Crystal, Symmetry, Functional, Formation energy per atom [eV atom⁻¹], experiment
HfTa2C2, R-3m, r2SCAN meta-GGA, -0.86, -
LiBe2NbO4, P63/mmc, r2SCAN meta-GGA, -2.69, -
monoclinic H5LaNiSr, P2_1/c, r2SCAN meta-GGA, -0.55, -
rhombohedral Bi3Pb4, R-3, r2SCAN+rVV10, 0.02, -
AsCV2 MAX phase, -, r2SCAN meta-GGA, -0.62, -
tetragonal Al8Mn3O16Zn, P-4m2, r2SCAN+U, -3.01, -
tetragonal Bi4KTl15, P4/mmm, r2SCAN+rVV10, -0.06, -
parawollastonite-type cadmium metasilicate, -, r2SCAN meta-GGA, -2.37, "formation enthalpy -1189 kJ/mol (monoclinic, 298 K)"